1. a-InGaZnO (In:Ga:Zn = 1:3:6), Zn atom (bonded to 4 O at 1.89 to 2.03 Å), pristine, quenched model 6: r2SCAN with semicore states (remark: such values missed their lab check; a learned potential made the glass) ⁶⁷Zn quadrupolar coupling constant C_Q 21.3 MHz
2. O-site C with added F close to the a-HfO2/a-InGaZnO4 interface, 6.1 Å deep in a-InGaZnO4, measured from interface 1: HSE06 (remark: one site in one model; one charge is only metastable; includes a wider rearrangement of the stack; an unsure charge correction; this method missed its lab check) ε(+5/+4) − E_VBM, a-InGaZnO4 7.52 eV, ε(+5/+3) − E_VBM, a-InGaZnO4 4.16 eV
3. (100)-oriented orthorhombic Hf0.5Zr0.5O2 on amorphous SiO2, O atom (bonded to 1 Si at 1.63 Å, 1 Zr at 2.05 Å and 1 Hf at 2.77 Å; 4.1 Å from the defect's centre; at the interface) at an O vacancy with added 2 H (charge 0; 0.3 Å into the amorphous SiO2 from the interface) in a stack: PBEsol ΔSCF on HSE06 geometries (remark: atoms' shifts narrowly missed their lab check; one small model of the interface; the alloy is an ordered stand-in; atoms move off their sites) O 1s core-level shift from the average line within undefected orthorhombic-phase Hf0.5Zr0.5O2 0.34 eV, ΔE_IS(O 1s) relative to the mean line in defect-free o-Hf0.5Zr0.5O2 -0.17 eV, final-state binding-energy shift ΔE_final of O 1s w.r.t. the interior average of defect-free o-phase Hf0.5Zr0.5O2 0.51 eV
4. bare GaN(10-10), band of the antisymmetric C-H stretch of CH3 bonded to N (4 modes per cell) at the reacting site after the step SiMe3(NMe2) → SiMe3* + NMe2*, 1.0 nm² cell: PBEsol (remark: not checked against measurements; the product may have lower forms; rough, from few k-points) I_IR per cell (in-plane, x + y) 330 km/mol
5. wurtzite Al0.75Sc0.25N with Zn on 4.17% of the cation sites and Si on 4.17% of the cation sites, stress-free, one quasi-random Al32Sc12Si2Zn2N48 cell, uniform polarization reversal through the layered hexagonal structure: r2SCAN+rVV10 V‡ per cation site 21.34 Å³, c/a ratio at the transition state 1.285, calculated E_g (at the transition state) 2.36 eV
6. SiO2 (silicon(IV) oxide) (space group No. 152), trigonal α-quartz lattice, stretched along [2-1-10], other strains unconstrained: r²SCAN (remark: past the first instability in r2SCAN) lateral strain in the [01-10] direction at 27.5% elongation -0.8 %
7. HfZrO4 (hafnium zirconate) (space group No. 7), Sr substitutional on Hf neighboring a N substitutional on O, ordered alloy, lowest-energy configuration for each charge state: DD-r2SCAN (remark: not checked against measurements) V_rel (q = +2, E_F = VBM) 17.3 Å³, defect relaxation volume in charge state +2 at E_F = E_CBM 21.6 Å³
8. the gas-phase dissociative electron attachment e⁻ + Cr(CO)5(NCMe) → Cr(CO)5⁻ + MeCN, NCMe: acetonitrile: r2SCAN-D4//ωB97X-D3(BJ) (remark: not checked against measurements) thermochemical threshold E_th(0 K) -1.03 eV
9. W2N (ditungsten nitride) (space group No. 141), Ni_i diffusion: PBEsol on r2SCAN geometries (remark: not checked against measurements; the host's order may not be its lowest; a lower, disordered structure isn't counted) E_m (3D) 2.57 eV, solution energy at the highest saddle point, relative to bulk Ni 5.46 eV
10. clean (100) facet of ZrN, ordered monolayer of the carboxylic acid C5H10O2 (R-COOH → RCOO* + ½ H2, R = butyl): optB88-vdW on rev-vdW-DF2 geometries (remark: this kind of calculation missed its lab check) SAM packing density with the lowest energy per adsorbate (3.18 vs 3.82 vs 4.77) 3.18 molecules/nm²
11. a-InGaZnO (In:Ga:Zn = 3:1:1), O atom (neighbours In at 2.20 Å (which has 6 O), In at 2.25 Å (6 O), In at 2.34 Å (6 O), In at 2.44 Å (4 O); 3.35 Å from the defect) at an O vacancy holding one H (charge -1; as H on metal; the missing O was bonded to 4 In; nearest metals In at 2.2 Å, In at 2.3 Å, In at 2.5 Å, In at 2.6 Å and Ga at 3.5 Å): r²SCAN (remark: not checked against measurements; a learned potential made the glass; it may ionize in a larger cell; metals trap two of the electrons, and in HSE06 such forms are almost never as stable as charge +1; without the cell's charged background, about 0.2 eV higher per unit of positive charge; with the core hole its sign may differ) O 1s XPS binding energy shift (initial-state approximation) referenced to the mean of all O sites in the defect-free film -0.67 eV, initial-state contribution to the O 1s binding energy shift, referenced to the same atom with no defect present -0.56 eV
12. MgO (space group Fm-3m), Ga on Mg's site next to a vacancy of Mg, charge 0, spin 1/2, about Cs symmetry, nucleus: O with 5 Mg at 2.00 to 2.06 Å, 3.05 Å from the atom with the most spin, mean of 2 alike: HSE06 (remark: HSE06, which gave the structure, may spread the hole too far) ¹⁷O A-tensor eigenvalue of smallest magnitude 2.06 MHz, intermediate-magnitude principal value of the ¹⁷O hyperfine tensor 2.07 MHz, ¹⁷O A-tensor eigenvalue of largest magnitude -14.8 MHz, core contribution to the ¹⁷O Fermi contact term 4.55 MHz
13. proton bound to O at the head-to-tail 90° domain wall on (011) in polar orthorhombic (Pca21) Hf0.5Zr0.5O2, a twin that exchanges b and c, by the operation (a,c,b), cations ordered in planes that alternate along a, charge +1, defect at (0.25, 0.75, 0.75) of the non-polar parent's cell, 3-fold O site, one defect per 75 Å² of wall: HSE06 on r2SCAN+rVV10 geometries (remark: not checked against measurements; the periodic cell distorts the wall's potential step; the wall slides freely from some places; the wall is held partway through a step, so it depends on the defects' spacing; uncorrected for its images' field, which can attract the wall) E_bind (defect–wall, positive when attractive) 0.243 eV
14. (100) face of Si0.5Ge0.5 with a dimer reconstruction of 2×1 periodicity and one chemisorbed chlorine per dimer atom, one impact of a neutral 50 eV Ar atom, incident normally, aim point 0.1 Å from the uppermost atom, Cl, path passing Cl 2.0 Å above the top at 0.10 Å and Ge at the top at 0.75 Å, slab at 0 K: r2SCAN molecular dynamics (remark: the slab is thin for this impact; one trajectory, not a mean) kinetic energy of the remaining atoms at the end of the simulation (633 fs) 7.07 eV, final potential energy gain after 633 fs 19.78 eV, heat carried away to the surrounding material via damping during the entire 633 fs simulation 21.71 eV
15. β-trisilicon tetranitride (space group No. 176), Si-on-N antisite neighboring a Si-on-N antisite, lowest-energy configuration for each charge state: DD-r2SCAN (remark: its two charges lie on unlike sites or axes; not checked against measurements) charge-state transition level (0/2-) referenced to the VBM 5.58 eV, pressure coefficient of the energy separation from the VBM up to the (0/-2) level -30 meV/GPa, pressure derivative of the (0/-2) level depth below the conduction-band minimum 44 meV/GPa
16. AbC BcA stacking configuration of the parallel MgCl2-on-ZrS2 bilayer, atomic planes listed from the bottom, A/B/C for anions, layers strained to share one in-plane unit cell: r2SCAN+rVV10 (remark: not checked against measurements) total energy referenced to the AbC AbC stacking order 7.24 meV per unit cell, interlayer spacing d (between the facing atomic planes) 3.153 angstrom, ΔV (top vacuum − bottom vacuum) 57.9 mV, wavenumber of the rigid-layer shear mode 16.7 cm^-1, rigid-layer breathing mode frequency 40.1 cm^-1, 2D electron density lost by the bottom layer to the top layer -1.53 ×10¹² cm⁻²
17. N-covered Rh(100) at a coverage of 13.9 N atoms/nm², starting from the clean surface, 1.15 nm² supercell: r2SCAN+rVV10 (remark: a rebuilt layer, which a real surface needn't reach; its electronic state is in doubt; r2SCAN+rVV10's magnetism here may be an artefact) mean Bader charge before modification of surface Rh bonded to 1 N of the added atoms 0.05 e, mean QTAIM (Bader) atomic charge of surface Rh in the modified surface, 1 added N attached 0.14 e, initial mean bond distance to back-bonded Rh neighbours, intact bonds, for surface Rh that takes up 1 added N 2.669 angstrom, average length of the unbroken Rh–Rh back bonds after surface modification, for surface Rh atoms with 1 added N attached 2.767 angstrom
18. Pca2₁ HfO2 with Si on 3.12% and Ce on 3.12% of the cation sites, fully relaxed, one Hf30SiCeO64 special quasirandom structure (SQS), single-domain, x_1 along the long axis and x_3 along P, with P referenced to fluorite: LDA (remark: not checked against measurements; uncertain, as one strain is very soft) d33 piezoelectric coefficient -2.7 pm/V, d31 piezoelectric coefficient -2.4 pm/V, d32 piezoelectric coefficient -1.7 pm/V, d15 piezoelectric coefficient -2.5 pm/V, d24 piezoelectric coefficient 8.6 pm/V
19. reaction RuCp2* → Ru(cyclo[CCHCHCHCH])(Cp)* + H* on Ru(10-15) precovered with 8.9 NH per nm², supercell area of 1.69 nm²: harmonic transition-state theory on RPBE//rev-vdW-DF2 (remark: any barrier to entering the layer is left out; may be too fast, as any rise to the separated fragments isn't counted) log10 γ (reaction probability per gas-phase collision with the surface, no blocking by the layer, 300 °C) -14.9
20. a-InGaZnO (In:Ga:Zn = 2:3:1), O atom (bonded to 3 In and 1 Ga; 2.85 Å from the defect) at an O vacancy holding one H (charge -1; as H on metal; the missing O was bonded to 2 In and 2 Ga; nearest metals In at 1.6 Å, In at 2.1 Å, Ga at 2.2 Å, Ga at 2.3 Å and Zn at 3.4 Å): HSE06 on r2SCAN geometries (remark: such values missed their lab check; a learned potential made the glass; metals trap two of the electrons, and in HSE06 such forms are almost never as stable as charge +1) ¹⁷O quadrupole coupling C_Q (eQV_zz/h) 1.54 MHz
21. Cl-covered Ge(111), reaction P(SiH3)3(g) + Cl* → P(SiH3)2* + SiH3Cl(g) (exchange with a surface group; the two bonds swap partners) at a surface Ge atom, 1.25 nm² cell: rev-vdW-DF2//r2SCAN+rVV10 (remark: not checked against measurements; a higher saddle may lie on the way; the saddle covers only part of the step) activation energy from the adsorbed state 1.77 eV, transition state energy with respect to the isolated reactants 1.46 eV, energy barrier of the reverse surface reaction, from adsorbed products 1.70 eV, overall energy barrier including desorption (largest rise from any state to a later one) 1.77 eV
22. O-site N with added F close to the a-SiO2/a-InGaZnO4 interface, 6.5 Å deep in a-InGaZnO4, measured from interface 1: HSE06 (remark: one site in one model; the glass itself may hold the carrier; includes a wider rearrangement of the stack; an unsure charge correction; its depth differs with its charge; this method missed its lab check) ε(+3/-2) − E_VBM, a-InGaZnO4 2.28 eV
23. a-InGaZnO (In:Ga:Zn = 3:2:1), O atom (bonded to 2 In, 1 Ga and 1 Zn; 2.83 Å from the defect) at interstitial H (charge -1; as a hydroxyl; nearest metals In at 2.6 Å, Zn at 2.6 Å, In at 2.7 Å, Ga at 2.8 Å and Ga at 3.0 Å): HSE06 on r2SCAN geometries (remark: such values missed their lab check; a learned potential made the glass; it may ionize in a larger cell; metals trap two of the electrons, and in HSE06 such forms are almost never as stable as charge +1) ¹⁷O quadrupole coupling C_Q (eQV_zz/h) -2.31 MHz
24. one Se atom on free-standing monolayer 1H-MoS2 with two S vacancies, one in each face and as close as they can be: transition-state theory on r2SCAN+rVV10 (remark: not checked against measurements; bonds of the sheet break open; only between two bound sites, not for getting free; assumes that the spin changes freely; rough, by a factor of ten or more; no tunnelling) base-10 logarithm of the through-sheet barrier-crossing rate in s⁻¹ (from the landing position, 25 °C) -48.4, log10(A / s⁻¹) for passage through the sheet from the landing site at 25 °C 12.4, base-10 logarithm of the through-sheet barrier-crossing rate in s⁻¹ (from the landing position, 400 °C) -14.5, log10(A / s⁻¹) for passage through the sheet from the landing site at 400 °C 12.4
25. amorphous In-Zn oxide (In:Zn = 1:2), O atom (neighbours Zn at 2.00 Å (which has 3 O), Zn at 2.02 Å (4 O), In at 2.11 Å (4 O), In at 2.31 Å (6 O); 2.66 Å from the defect) at an O vacancy (charge 0; the missing O was bonded to 2 In and 2 Zn; nearest metals In at 1.8 Å, Zn at 1.8 Å, Zn at 2.5 Å, In at 2.7 Å and Zn at 3.1 Å), 1 eV broadening, energy scale calibrated to ZnO's measured peak: LAK with a full core hole on r2SCAN geometries (remark: such values missed their lab check; a learned potential made the glass) oxygen K-edge XAS onset (0.25 Mb cross-section threshold) 531.35 eV, normalized first moment of the O K-edge XAS spectrum over 528–548 eV 538.21 eV, position of the 1st of 3 absorption peaks at the O K edge 534.2 eV, hν at the 2nd of 3 O K-edge absorption maxima 539.9 eV, energy of the 3rd of 3 absorption maxima at the oxygen K edge 545.8 eV
26. Mo(110) with no preadsorbed species, band of the skeletal bend at N bonded to two C and two Mo (mixed with the skeletal bend at Mo bonded to 10 Mo and N; one mode per cell) at the reacting site after the step SiH3(NiPr2) → SiH3* + NiPr2*, 1.1 nm² surface cell: PBEsol (remark: not checked against measurements; the product may have lower forms) I_IR per cell (E ⊥ surface) 0.0 km/mol
27. diamond cubic elemental silicon (space group No. 227), Te at a substitutional site neighboring Bi at a substitutional site, total magnetization (μB): 1 for q = +2, 0 for q = +1: DD-r2SCAN (remark: one charge is never the lowest (negative U); it has rearranged away from the named sites; the pair isn't bound at some charges; such values missed their lab check) emission FWHM at 0 K for electron capture in charge state +2 0.08 eV
28. a shorted capacitor of wurtzite Al0.67Sc0.33N (0001) between Ir(111) electrodes, 8 cation planes thick, ordered alloy with zigzag chains of the rarer cation, fcc Ir strained to fit the film, abrupt single-domain model, polarized from bottom to top, with one N moved from the film's outermost layer into the electrode at the top interface, one per 55 Å², neutral cell: r2SCAN+rVV10 (remark: not checked against measurements) energy cost of moving the N atom from the film into the electrode 3.26 eV, number of electrons accepted from the defect by the atoms of the bottom electrode itself, from Bader charge analysis 0.05, number of electrons donated by the defect to the top electrode's own atoms (Bader analysis) 0.54, Bader charge of the shifted N atom -0.83 e, insertion depth of the moved N relative to the first metal plane of the electrode 1.44 angstrom
29. amorphous oxide of In and Ga in the atomic ratio 1:1, O atom (bonded to 1 In and 2 Ga; 3.26 Å from the defect) at an O vacancy (charge 0; the missing O was bonded to 3 In and 1 Ga; nearest metals In at 1.7 Å, In at 2.0 Å, In at 2.4 Å, Ga at 2.4 Å and Ga at 3.4 Å): r²SCAN (remark: such values missed their lab check; a learned potential made the glass) ¹⁷O quadrupole coupling C_Q (eQV_zz/h) 3.60 MHz, EFG tensor asymmetry 0.85
30. surface reaction SiH3Cl* → SiH2Cl* + H* on silicon-terminated Mo3Si(110) precovered with 3.0 CO/nm², supercell area of 1.35 nm²: optB88-vdW//rev-vdW-DF2 (remark: the same calculation in rev-vdW-DF2 missed its lab check on clean surfaces' barriers) activation barrier relative to the adsorbed reactant 0.19 eV, reverse reaction barrier with respect to separately adsorbed products 0.00 eV, transition-state level on the energy profile, with the gas-phase reactant as zero -1.21 eV, transition-state destabilisation relative to the clean surface, both energies referenced to the gas (positive = less stable) 0.06 eV
31. Si on W's site beside a vacancy of Se in free-standing monolayer 2H-WSe2: HSE06 (remark: a lower bound, as the guest's own compounds aren't counted; not checked against measurements) neutral-state formation energy, W-rich, relative to Si in the cubic diamond structure (Fd-3m) 4.18 eV, neutral-state formation energy, Se-rich, relative to Si in the cubic diamond structure (Fd-3m) 3.21 eV
32. rhombohedral Bi2Se3 (space group R-3m), interstitial Co: r2SCAN+rVV10 with HSE06 band edges (remark: a lower state may be missing; a further charge may be stable; this method missed its lab check) maximum stable charge state, q_max 2 e, lower limit of the stable charge states 0.00 e